Simulation summary

## gallium zinc oxide (amorphous, 1 Ga per 5 Zn), Zn atom (with a share of the trapped electrons; neighbours O at 1.95 and 2.13 Å; H at 1.64 Å; nearest metal Zn at 2.40 Å; 1.6 Å from the defect) at an O vacancy holding one H (charge -1; as H on metal; the missing O was bonded to 1 Ga and 3 Zn; nearest metals Zn at 1.6 Å, Zn at 2.2 Å, Zn at 2.2 Å, Ga at 2.3 Å and Zn at 3.3 Å)
HSE06 on r2SCAN geometries results
remark: such values missed their lab check; a learned potential made the glass; it may ionize in a larger cell; metals trap two of the electrons, and in HSE06 such forms are almost never as stable as charge +1
zinc-67 quadrupolar coupling C_Q: 25.4 MHz
electric-field-gradient (EFG) asymmetry η: 0.53

## cubic (zinc-blende) ZnS(110) with one H2S per top Zn, 1/3 dissociated as SH + H, etch step *Zn + *SH + HF(g) + H2O(g) → *Zn-F + H2O(g) + H2S(g) (HF turning SH into H2S, with H2O as the proton's relay), 1.22 nm² surface cell
r2SCAN+rVV10 results
remark: the reference surface relaxed to a lower form
zero-point correction to the activation barrier from the adsorbed state: -0.11 eV
ZPE correction to the transition-state energy (vs. separated reactants): 0.06 eV
zero-point contribution to E_coads of both molecules before reaction: 0.16 eV

## Nb4N3 [I4/mmm], H migration by the interstitial mechanism, no tunneling, in the fastest direction, within the (001) plane
PBEsol + harmonic transition-state theory on rescaled r2SCAN geometries and vibrations results
remark: not checked against measurements; a lower path may have been missed
common logarithm of the diffusion constant in m² s⁻¹ at 100 °C: -53.4
common logarithm of the diffusion constant in m² s⁻¹ at 400 °C: -31.8
common logarithm of the diffusion constant in m² s⁻¹ at 800 °C: -21.8
Arrhenius activation energy E_a of diffusion at 400 °C: 3.59 eV
log₁₀[D₀/(m² s⁻¹)] at 400 °C: -4.9

## Si(110) covered with hydrogen except at the reacting site, band of the Si-H stretch of SiH bonded to three Si (the lower in wavenumber of 2 such; one mode per cell) at the reacting site after the step GaCl3(g) → GaCl2* + Cl* (at two bonded surface atoms (bare Si and bare Si)), cell area 1.3 nm²
rev-vdW-DF2 results
remark: not checked against measurements; the product may have lower forms
infrared intensity I_⊥ (per cell, field perpendicular to the surface plane): 5.8 km/mol

## Zn-doped Si3Ge (P-4m2, 6.25% of Ge sites substituted, 7.5×10²⁰ cm⁻³), ordered alloy phase, periodic dopants in the neutral charge state, undoped r2SCAN lattice vectors, spin-orbit effects omitted
r2SCAN results
remark: the same calculation in HSE06 missed its lab check
calculated doping-induced change in the separation of the host-like conduction and valence band edges: -0.151 eV

## ordered Hf0.5Zr0.5O2 [No. 65], Rh incorporated on the Zr sublattice (Rh_Zr)
r2SCAN results
remark: the spin is unsure
unpaired-spin count for q = +2: 3
unpaired-spin count for q = +1: 2
unpaired-spin count for q = 0: 1
unpaired-spin count for q = -1: 0.0
unpaired-spin count for q = -2: 1
unpaired-spin count for q = -3: 2

## a-In2O3, In atom (bonded to 5 O; to 6 O without the defect; 2.55 Å from the defect) at an O vacancy (charge 0; the missing O was bonded to 3 In; nearest metals In at 1.8 Å, In at 2.0 Å, In at 2.6 Å, In at 3.5 Å and In at 3.8 Å)
HSE06 on r2SCAN geometries results
remark: such values missed their lab check, which had only other elements; a learned potential made the glass; the structure isn't a minimum in HSE06
¹¹⁵In quadrupole coupling C_Q (eQV_zz/h): 296 MHz

## excess Ru atom in non-crystalline Nb2O5, total charge +3, sample mean over the set of cells
r2SCAN results
remark: not checked against measurements; a learned potential made the glass; a lower path may be missing
overall barrier to travel 10 Å from the most stable position: 1.99 eV

## zinc blende GaAs, Se-H pair (Se_As–H_i), spin state with total moment 0 μB for defect charge +2 and 1 μB for defect charge +1, metastable form of the defect at charge +1
DD-r2SCAN results
remark: one charge is never the lowest (negative U); the pair isn't bound at some charges; such values missed their lab check
vertical emission energy for radiative capture of an electron by the defect in charge state +2: 0.14 eV
vertical photoionization energy for electron emission from charge state +1: 0.82 eV
vertical emission energy for radiative hole capture at charge state +1: 0.53 eV
Franck-Condon photoionization energy for hole release from charge +2: 1.21 eV

## amorphous InGaZnO4 (cooled at 3 K/ps), metal with a share of the trapped electrons at an O vacancy holding one H (charge -1; with two electrons trapped on metals)
LAK on r2SCAN geometries results
remark: such values missed their lab check; a learned potential made the glass; some sites may ionize in a larger cell; some sites include a lasting rearrangement of the glass; most sites are probably less stable than at charge +1
arithmetic mean of the unsigned ⁷¹Ga quadrupole couplings C_Q (eQV_zz/h) at 24 such gallium sites: 24.5 MHz
minimum absolute ⁷¹Ga quadrupolar coupling constant C_Q among 24 sites where that atom is Ga: 9.8 MHz
magnitude of the strongest ⁷¹Ga NMR quadrupolar coupling C_Q among 24 such Ga sites: 51.9 MHz
1σ spread of the ⁷¹Ga NQCC (C_Q, absolute value) across 24 Ga-occupied sites: 9.8 MHz

## fluorinated MgO(111), with 13.1 F per nm², reaction Mg* + F* + CH4(g) → Mg(CH3)* + HF(g) at a top Mg atom (originally bonded to 3 O and 3 F), 1.22 nm² surface cell
RPBE//r2SCAN+rVV10 results
remark: not checked against measurements
reaction energy for uptake of the ligand: 3.20 eV

## HfO2 [No. 29], Al-F pair (Al_Hf–F_O), net charge +1, electron spin 1/2, host O site with 3 bonds to Hf averaging 2.10 Å, symmetry close to C1
DD-PBE0 on HSE06 geometries results
remark: a lower, rearranged state exists; the electron may be partly the host's own
total aluminum spin population: -0.01 electrons
total fluorine spin population: 0.00 electrons
total hafnium spin population: -0.01 electrons
total oxygen spin population: 1.03 electrons

## bare Pt(111) surface, ordered monolayer of the carboxylic acid C5H10O2 (R-COOH → RCOO* + ½ H2, R = butyl), 4.28 molecules/nm², 2 per cell
rev-vdW-DF2 results
remark: this kind of calculation missed its lab check; such changes were mostly too negative
ΔWF upon coating: -1.93 eV

## amorphous In-Ga-Zn oxide (In:Ga:Zn = 2:3:1), O atom (bonded to 1 In and 2 Ga; 3.41 Å from the defect) at an O vacancy (charge 0; the missing O was bonded to 1 In, 2 Ga and 1 Zn; nearest metals In at 1.6 Å, Ga at 1.7 Å, Ga at 2.3 Å, Zn at 2.8 Å and Ga at 3.4 Å)
LAK on r2SCAN geometries results
remark: such values missed their lab check; a learned potential made the glass
¹⁷O quadrupolar coupling constant C_Q: 4.47 MHz

## ZrSiO4 [No. 141], Nb incorporated on the Zr sublattice (Nb_Zr)
DD-RSH-CAM results
remark: this method missed its lab check on levels
ZPL position for hole capture by a center of charge 0: 4.44 eV
E_rel (h⁺ capture at q = 0): 1.03 eV
mean phonon energy of the q → q + 1 hole-capture transition with q = 0: 95 meV
S (Huang–Rhys, lower bound) for h⁺ capture at q = 0: 10.8
classical energy barrier for hole capture by multiphonon emission at charge 0: 2.82 eV
peak photon energy emitted if hole capture by the 0 charge state is radiative: 3.41 eV

## alpha-Al2O3, C incorporated on the Al sublattice (C_Al), spin state with total moment 0 μB for defect charge -1 and 1 μB for defect charge -2, metastable form of the defect at charge -1
DD-r2SCAN results
remark: it has rearranged away from the named sites; one charge is never the lowest (negative U); such values missed their lab check
vertical emission energy for radiative capture of an electron by the defect in charge state -1: 1.28 eV
vertical photoionization energy for electron emission from charge state -2: 6.40 eV
vertical emission energy for radiative hole capture at charge state -2: 3.75 eV
Franck-Condon photoionization energy for hole release from charge -1: 8.87 eV